Relaxed structures from a DFT study of the reaction Rh(CH2CHCH2)(CO)2* → Rh(CH2CCH2)(CO)2* + H* on Si-terminated MnP-type RhSi(011) (axes b < a < c) precovered with 12.6 H per nm²

They can include metastable forms and reference structures, such as a clean host or a free molecule. Learned potentials proposed many of the starting structures, and made any amorphous part.

A slab (H20Rh48Si48), relaxed in rev-vdW-DF2 with the first 48 atoms held:
116
Lattice="13.2151 0 0 -5.5688 11.9845 0 0 0 25" pbc="T T F"
Si 12.645 1.027 6
Si 5.431 1.414 6
Si 7.949 4.023 6
Si 0.735 4.41 6
Si 3.253 7.019 6
Si 9.255 7.406 6
Si -1.443 10.016 6
Si 4.559 10.403 6
Rh 10.353 0.718 6.726
Rh 1.421 2.201 6.726
Rh 5.657 3.714 6.726
Rh 9.94 5.197 6.726
Rh 0.961 6.71 6.726
Rh 5.244 8.194 6.726
Rh -3.735 9.707 6.726
Rh 0.548 11.19 6.726
Rh 3.475 0.243 6.992
Rh 7.711 1.756 6.992
Rh -1.221 3.239 6.992
Rh 3.015 4.752 6.992
Rh 7.298 6.235 6.992
Rh -1.681 7.748 6.992
Rh 2.602 9.231 6.992
Rh 6.838 10.744 6.992
Si 3.701 2.543 7.718
Si 9.702 2.93 7.718
Si -0.995 5.539 7.718
Si 5.006 5.926 7.718
Si 7.524 8.535 7.718
Si 0.31 8.922 7.718
Si 2.828 11.531 7.718
Si -4.386 11.918 7.718
Si 0.161 2.173 8.795
Si 6.162 2.559 8.795
Si 8.68 5.169 8.795
Si 1.466 5.556 8.795
Si 3.984 8.165 8.795
Si -3.23 8.552 8.795
Si -0.712 11.161 8.795
Si 5.289 11.548 8.795
Rh 6.848 0.35 9.521
Rh 11.084 1.863 9.521
Rh 2.152 3.346 9.521
Rh 6.388 4.859 9.521
Rh -2.544 6.343 9.521
Rh 1.692 7.856 9.521
Rh 5.975 9.339 9.521
Rh -3.004 10.852 9.521
Rh 4.225 1.382 9.745
Rh -0.473 4.38 9.699
Rh 8.043 7.378 9.742
Rh 8.447 2.939 9.779
Rh 3.745 5.929 9.786
Rh -0.955 8.911 9.797
Rh 3.362 10.389 9.765
Rh 7.565 11.914 9.778
Si 9.119 0.733 10.431
Si 1.945 1.085 10.412
Si 10.497 4.069 10.433
Si 8.236 9.705 10.434
Si 4.387 3.714 10.479
Si -0.302 6.688 10.481
Si 5.755 7.08 10.451
Si 1.084 10.07 10.451
Si 0.859 3.398 11.624
Si 6.874 3.705 11.63
Si 9.447 6.306 11.634
Si 2.162 6.717 11.641
Si 4.733 9.278 11.646
Si -2.496 9.719 11.644
Si 5.612 0.296 11.662
Si 11.573 0.719 11.701
Rh 11.77 3.066 12.158
Rh 7.118 6.038 12.239
Rh 3.301 0.029 12.254
Rh 7.588 1.494 12.26
Rh 2.916 4.495 12.342
Rh 2.432 9.015 12.263
Rh 6.711 10.455 12.3
Rh 0.61 1.017 12.411
Rh 4.942 2.529 12.402
Rh 9.116 4.01 12.389
Rh 0.208 5.554 12.418
Rh 8.755 8.503 12.383
Rh -0.252 9.962 12.434
Rh 4.037 11.456 12.385
Rh 4.442 6.982 12.498
Rh -1.824 7.483 12.487
Si 2.625 2.243 12.979
Si 9.831 1.858 13.277
Si 5.253 4.794 13.309
Si -2.054 5.117 13.319
Si 0.509 7.835 13.338
Si 6.51 8.198 13.31
Si -4.265 10.837 13.296
Si 1.799 11.189 13.294
H 3.484 5.738 13.492
H -3.106 8.165 13.463
H 7.289 1.698 13.807
H 7.396 5.962 13.797
H 2.662 8.946 13.825
H -2.086 11.825 13.818
H 0.516 1.574 13.927
H 9.194 4.398 13.939
H 6.522 10.656 13.854
H 4.309 11.639 13.948
H 4.623 7.541 13.989
H -1.61 7.57 14.043
H -0.278 10.141 14.026
H 10.049 1.777 14.757
H 5.434 4.65 14.787
H -2.128 5.177 14.82
H 0.782 7.625 14.796
H 6.498 8.273 14.807
H -4.059 10.683 14.772
H 1.636 11.308 14.773
